Calculated properties

Compound; Symmetry; System; Functional; ρ₀λ product along a (constant mean free path approximation) [×10⁻¹⁶ Ω m²]; ρλ along the b axis at constant λ [×10⁻¹⁶ Ω m²]; Product of bulk resistivity and electron mean free path for current along c, with constant mean free path [×10⁻¹⁶ Ω m²]; ρλ product (constant mean free path, from the direction-averaged conductivity) [×10⁻¹⁶ Ω m²]
Mg2Cu; Fddd; r2SCAN structure, axes a < b < c; LAK; 12.2; 14.4; 17.6; 14.4